| compound | system | theory | remark | result |
|---|---|---|---|---|
| bare TiN(100) slab | reaction RuO4 → RuO3* + O* at a full inhibitor layer of 2,2,6,6-tetramethyl-3,5-heptanedione (enol) (bound by Hthd → C11H19O2* + ½ H2; 1.7 per nm²), less one molecule per cell,, 1.78 nm² supercell, gas pressure 10 Pa | transition-state theory on r2SCAN+rVV10 | not checked against measurements; from a constrained structure, not a true saddle; its electronic state is in doubt; other bonds change too; with estimated vibrations | log10(r_net / s⁻¹) per site at 150 °C, competing reactions neglected 4.3; log10(r_net / s⁻¹) per site at 250 °C, competing reactions neglected 4.3; log10(r_net / s⁻¹) per site at 350 °C, competing reactions neglected 4.2 |
| clean ruthenium (0001) surface | reaction C7H18NSi* → CH2* + C6H16NSi* at a full inhibitor layer of (diethylamino)trimethylsilane (bound by SiMe3(NEt2) → SiC7H18N* + ½ H2; 1.9 per nm²), lateral cell area: 1.57 nm² | transition-state theory on optB88-vdW//r2SCAN+rVV10 | r2SCAN+rVV10 missed its lab check on layers' densities and losses; faster ways of decomposing weren't searched; the product can fall back, so it assumes a further step that takes 1 s; the products may lie far above their lowest places; with estimated vibrations | log10(r_net / s⁻¹) per site at 150 °C, competing reactions neglected -0.2; log10(r_net / s⁻¹) per site at 250 °C, competing reactions neglected -0.2; log10(r_net / s⁻¹) per site at 350 °C, competing reactions neglected -0.3; log10(r_net / s⁻¹) per site at 450 °C, competing reactions neglected -0.3 |
| clean copper (111) surface | reaction Hf(OiPr)4 → Hf(OiPr)3* + OiPr* (Hf(OiPr)4 = tetraisopropoxohafnium) at a full inhibitor layer of acetic acid (bound by AcOH → C2H3O2* + ½ H2; 6.7 per nm²), 1.48 nm² supercell, gas pressure 10 Pa | transition-state theory on rev-vdW-DF2//r2SCAN+rVV10 | not checked against measurements; a higher saddle may lie on the way; a product has no bond to the surface, and might desorb; a surface atom is drawn up, over an unknown barrier; from a constrained structure, not a true saddle; the inhibitors move aside, over an unknown barrier; the product can fall back, so it assumes a further step that takes 1 s; with estimated vibrations | log10(r_net / s⁻¹) per site at 150 °C, competing reactions neglected -26.4; log10(r_net / s⁻¹) per site at 250 °C, competing reactions neglected -22.3; log10(r_net / s⁻¹) per site at 350 °C, competing reactions neglected -20.7 |
| clean molybdenum (110) surface | reaction C8H17S* + H2 → OctSH + H* at a full inhibitor layer of 1-octanethiol (bound by OctSH → C8H17S* + ½ H2; 5.9 per nm²), 1.54 nm² supercell, gas pressure 10 Pa | transition-state theory on rev-vdW-DF2//r2SCAN+rVV10 | r2SCAN+rVV10 missed its lab check on layers' densities and losses; a higher saddle may lie on the way | log10(r_net / s⁻¹) per site at 150 °C, competing reactions neglected -22.2; log10(r_net / s⁻¹) per site at 250 °C, competing reactions neglected -14.9; log10(r_net / s⁻¹) per site at 350 °C, competing reactions neglected -10.8; log10(r_net / s⁻¹) per site at 450 °C, competing reactions neglected -8.0 |
| bare C54-TiSi2(001) | reaction Hf(MeCp)2Me(OMe) → Hf(MeCp)2Me* + OMe* (Hf(MeCp)2Me(OMe) = methoxo(methyl)bis(methylcyclopentadienyl)hafnium), 1.57 nm² cell, gas at 10 Pa | transition-state theory on r2SCAN+rVV10 | this method missed its lab check on sticking probabilities; a lower, reacted state exists; other bonds change too; the product can fall back, so it assumes a further step that takes 1 s; the saddle may be that of another motion; the slab has a lower form | log10(r_net / s⁻¹) per site at 150 °C, competing reactions neglected 4.1; log10(r_net / s⁻¹) per site at 250 °C, competing reactions neglected 3.3; log10(r_net / s⁻¹) per site at 350 °C, competing reactions neglected 0.2; log10(r_net / s⁻¹) per site at 450 °C, competing reactions neglected -2.0 |
| clean tungsten (110) surface | reaction HfCl4 → HfCl4* (between the inhibitors) at a full inhibitor layer of (dimethylamino)trimethylsilane (bound by SiMe3(NMe2) → SiC5H14N* + ½ H2; 2.0 per nm²), 1.48 nm² supercell, gas pressure 10 Pa | transition-state theory on r2SCAN+rVV10 | not checked against measurements; from a constrained structure, not a true saddle; the inhibitors move aside, over an unknown barrier; the top may be a constrained point on the way into the layer; with estimated vibrations | log10(r_net / s⁻¹) per site at 250 °C, competing reactions neglected -0.3; log10(r_net / s⁻¹) per site at 350 °C, competing reactions neglected -0.4 |
| a-MoO₃ with 4.1 OH/nm² (Mo native oxide model) | reaction RuCp2 → Ru(C5H5)* + C5H5* (RuCp2 = bis(cyclopentadienyl)ruthenium), 1.46 nm² supercell, gas pressure 10 Pa | transition-state theory on HSE06-D3(BJ)//r2SCAN+rVV10 | r2SCAN+rVV10 missed its lab check on sticking probabilities; a higher saddle may lie on the way; a lower path may exist; a structure isn't fully relaxed; an electron probably moves on adsorption; its electronic state is in doubt; one patch of a glass that a learned potential made; the adsorbed molecule is an ion; the path was followed in a higher electronic state; the product can fall back, so it assumes a further step that takes 1 s; the saddle covers only part of the step; with estimated vibrations | log10(r_net / s⁻¹) per site at 150 °C, competing reactions neglected -41.7; log10(r_net / s⁻¹) per site at 250 °C, competing reactions neglected -34.2; log10(r_net / s⁻¹) per site at 350 °C, competing reactions neglected -30.4; log10(r_net / s⁻¹) per site at 450 °C, competing reactions neglected -28.0 |
| OH-terminated amorphous SiO₂ (4.1 OH nm⁻²) | reaction [C4H12NSi]* + RuCpEt(CO)2 → [C4H12NSi]Ru(C5H5)Et(CO)* + CO (RuCpEt(CO)2 = dicarbonyl(cyclopentadienyl)(ethyl)ruthenium) at a full inhibitor layer of bis(dimethylamino)dimethylsilane (bound by SiMe2(NMe2)2 + H* → SiC4H12N* + C2H7N; 2.1 per nm²), 1.45 nm² supercell, gas pressure 10 Pa | transition-state theory on rev-vdW-DF2//r2SCAN+rVV10 | not checked against measurements; from a constrained structure, not a true saddle; one patch of a glass that a learned potential made; the slab has a lower form; with estimated vibrations | log10(r_net / s⁻¹) per site at 150 °C, competing reactions neglected -23.3; log10(r_net / s⁻¹) per site at 250 °C, competing reactions neglected -19.1; log10(r_net / s⁻¹) per site at 350 °C, competing reactions neglected -16.2 |
| clean platinum (111) surface | reaction [C4H9O3P]H* + MoCl5 → [C4H9O3P]MoCl4* + HCl at a full inhibitor layer of butylphosphonic acid (bound by BuPO3H2 → PC4H10O3* + ½ H2; 4.8 per nm²), 1.67 nm² supercell, gas pressure 10 Pa | transition-state theory on r2SCAN+rVV10 | not checked against measurements; a chelated product may be lower; from a constrained structure, not a true saddle; the products lie above the transition state; with estimated vibrations | log10(r_net / s⁻¹) per site at 250 °C, competing reactions neglected -2.4; log10(r_net / s⁻¹) per site at 400 °C, competing reactions neglected -1.6; log10(r_net / s⁻¹) per site at 550 °C, competing reactions neglected -1.1 |
| hydroxylated w-ZnO(0001) with 5.6 bridging OH nm⁻² | reaction Mo(CO)6 → MoC6O6* (in which the surface's O-H bond parts), 1.08 nm² supercell, gas pressure 10 Pa | transition-state theory on HSE06-D3(BJ)//r2SCAN+rVV10 | r2SCAN+rVV10 missed its lab check on sticking probabilities; the polar slab has an unscreened field; the product can fall back, so it assumes a further step that takes 1 s | log10(r_net / s⁻¹) per site at 150 °C, competing reactions neglected 2.0; log10(r_net / s⁻¹) per site at 250 °C, competing reactions neglected -0.1; log10(r_net / s⁻¹) per site at 350 °C, competing reactions neglected -2.5; log10(r_net / s⁻¹) per site at 450 °C, competing reactions neglected -4.2 |
| bare β-Mo2N(001) | reaction MoCl5 → MoCl4* + Cl*, 1.44 nm² supercell, gas pressure 10 Pa | transition-state theory on rev-vdW-DF2//r2SCAN+rVV10 | this method missed its lab check on sticking probabilities; its electronic state is in doubt; r2SCAN+rVV10's magnetism here may be an artefact; the slab has a lower form | log10(r_net / s⁻¹) per site at 150 °C, competing reactions neglected 4.2; log10(r_net / s⁻¹) per site at 250 °C, competing reactions neglected 4.1; log10(r_net / s⁻¹) per site at 350 °C, competing reactions neglected 3.8; log10(r_net / s⁻¹) per site at 450 °C, competing reactions neglected 3.4 |
| amorphous Al2O3 with 7.2 OH per nm² | reaction O-[C6H12BO2]* + MoO2Cl2 → O-MoOCl2(O[C6H12BO2])* at a full inhibitor layer of pinacolborane (bound by HBpin + H* → BC6H12O2* + H2; 2.7 per nm²), less one molecule per cell,, 1.11 nm² cell, gas at 10 Pa | transition-state theory on r2SCAN+rVV10 | not checked against measurements; one patch of a glass that a learned potential made; the product can fall back, so it assumes a further step that takes 1 s; the slab has a lower form; with estimated vibrations | log10(r_net / s⁻¹) per site at 250 °C, competing reactions neglected -10.4; log10(r_net / s⁻¹) per site at 400 °C, competing reactions neglected -11.1; log10(r_net / s⁻¹) per site at 550 °C, competing reactions neglected -11.7 |